Formula	System	Theory	Remark	Cobalt 2p3/2 electron binding energy below the Fermi level after calibration against a single experimental peak [eV]
clean Co(0001)	surface Co atom (bonded to 9 Co, and to O of the adsorbate; 0.1 Å above the adsorbate-free surface's top heavy atom; one of 5 alike) beside the adsorbed product of the step MoO2Cl2 → MoOCl2* + O*, θ = 1.19 nm⁻²	r2SCAN ΔSCF on r2SCAN+rVV10 geometries	its lab check passed, but had no case like this; its calibration, in a metal, may not carry over; the product may have lower forms; about the mean of a spin-split line	778.48
Si-terminated bare CoSi2(111) surface (outermost trilayer Si-Co-Si)	surface Co atom (bonded to 7 Si, and to Cl of the adsorbate; 0.5 Å below the adsorbate-free surface's top heavy atom) beside reacted SiH2Cl2 (split into ClH2Si (on Co and Si) and Cl (on Co and Si)), θ = 0.91 nm⁻²	RPBE ΔSCF on r2SCAN+rVV10 geometries	its lab check passed, but had no case like this; its calibration, in a metal, may not carry over; other products may be lower	778.30